DFT results

crystal  symmetry  case  theory  result
hcp Fe  P63/mmc  -  DFT-LDA  electronic density of states near the Fermi level (within about 0.2 eV) 1.145 states/eV per atom; average Fermi velocity 3.810 10⁵ m/s
cubic AlAuLaMg  F-43m  (110) surface plane, film thickness 12.7 Å  revPBE  electronic density of states near the Fermi level (within about 0.2 eV) 0.577 states/eV per atom